{"formula": "Nb4RhIr3", "sg": "Pmmm", "xc": "r2SCAN meta-GGA", "remark": "metallic, and in good metals electrons carry most of the heat", "B/G ratio": 2.61, "speed of longitudinal sound waves [km/s]": 5.38, "transverse speed of sound [km/s]": 2.71, "Debye-averaged speed of sound [km/s]": 3.04, "θ_D [K]": 361, "minimum lattice contribution to the thermal conductivity [W m-1 K-1]": 0.96}
{"formula": "Zn6Ga8Sn", "sg": "R-3", "xc": "r2SCAN meta-GGA", "g(E_F) [per eV per atom]": 0.29}
{"formula": "Fe3 O3 S2 Sr2", "sg": "Pbam, orthorhombic", "xc": "r2SCAN meta-GGA", "Sr-site V_zz [×10²¹ V/m²]": 2.93, "(V_xx − V_yy)/V_zz at the Sr site": 0.54, "absolute value of the nuclear quadrupole coupling constant of strontium [MHz]": 21.6, "highest Sr NQR frequency [MHz]": 3.52, "S-site V_zz [×10²¹ V/m²]": 2.77, "(V_xx − V_yy)/V_zz at the S site": 0.13}
{"formula": "Au1 Gd1 Se1 Sr1 Te2", "sg": "Cmcm, orthorhombic", "xc": "r²SCAN+rVV10", "nearest-neighbour bond length d(Au–Se) [Å]": 2.68, "nearest-neighbour bond length d(Au–Te) [Å]": 2.74, "nearest-neighbour bond length d(Gd–Se) [Å]": 2.95, "nearest-neighbour bond length d(Sr–Se) [Å]": 3.15}
{"formula": "PtCu4Au", "sg": "Pmmm", "xc": "r2SCAN meta-GGA", "g(E_F) [per eV per atom]": 0.29}
{"formula": "Fr3Cu2Cl6", "sg": "I4/mmm", "xc": "r²SCAN+rVV10", "occupation n_3d per Cu atom": 9.6, "barycentre of the filled part of the Cu 3d band referenced to the Fermi energy [eV]": -1.55, "occupation n_3p per Cl atom": 5.7, "barycentre of the filled part of the Cl 3p band referenced to the Fermi energy [eV]": -2.78}
{"formula": "Hf2 Sc1 Si2", "sg": "P4/mbm, tetragonal", "xc": "r2SCAN meta-GGA", "shortest Si–Si bond length [Å]": 2.46, "nearest-neighbour bond length d(Hf–Si) [Å]": 2.75, "nearest-neighbour bond length d(Sc–Si) [Å]": 2.78}
{"formula": "C2H5CdN3O5S", "sg": "P-1, triclinic", "xc": "r²SCAN+rVV10", "occupation n_2p per N atom": 3.6, "normalized first moment of the occupied N 2p projected density of states about the VBM [eV]": -4.70, "occupation n_1s per H atom": 0.5, "normalized first moment of the occupied H 1s projected density of states about the VBM [eV]": -6.90, "occupation n_3p per S atom": 1.2, "normalized first moment of the occupied S 3p projected density of states about the VBM [eV]": -5.80}
{"formula": "As1 Co1 Ge1 O6", "sg": "C2/c, monoclinic", "xc": "r²SCAN+U", "m_h at 7° to [001] [mₑ]": 1.5, "hole effective mass along the b axis [mₑ]": 5.6, "m_h at 7° to the (100) plane normal [mₑ]": 7.1}
{"formula": "Cu2 Ga2 La1 Sc1", "sg": "P-3m1, trigonal", "xc": "r2SCAN meta-GGA", "ρλ figure of merit along the worst transport axis [×10⁻¹⁶ Ω m²]": 19.8}
{"formula": "Ga6 In1 Sn2", "sg": "C2/m, monoclinic", "xc": "r2SCAN meta-GGA", "interband part of Im ε(ω) at a photon energy of 3 eV": 11, "interband part of Im ε(ω) at a photon energy of 5 eV": 2.8}
{"formula": "Y4N3S", "sg": "R-3m", "xc": "r2SCAN meta-GGA", "visible light transmittance of a 10 nm film [%]": 94, "width of the energy range where the principal components of Re ε differ in sign [eV]": 0.16, "mean imaginary dielectric constant ε₂ due to interband transitions at wavelengths of 800 to 2500 nm": 12}
{"formula": "In1 Ni1 Rh1 Y1", "sg": "F-43m, cubic", "xc": "r2SCAN meta-GGA", "mean Y Bader volume [Å3]": 13.8, "mean Ni Bader volume [Å3]": 16.5, "mean Rh Bader volume [Å3]": 21.6, "mean In Bader volume [Å3]": 18.6}
{"formula": "Cr1 Fe1 O8 P2", "sg": "R3, rhombohedral", "xc": "r²SCAN+U", "mean Fe Bader volume [Å3]": 7.5, "mean Cr Bader volume [Å3]": 8.4, "mean P Bader volume [Å3]": 2.8, "mean O Bader volume [Å3]": 14.7}
{"formula": "Hf2CoCu", "sg": "Fm-3m", "xc": "r2SCAN meta-GGA", "g(E_F) [per eV per atom]": 0.54}
{"formula": "Cd2 O12 Rb2 S3", "sg": "P213, cubic", "xc": "r2SCAN meta-GGA", "nearest-neighbour bond length d(S–O) [Å]": 1.47, "nearest-neighbour bond length d(Cd–O) [Å]": 2.25, "nearest-neighbour bond length d(Rb–O) [Å]": 3.00}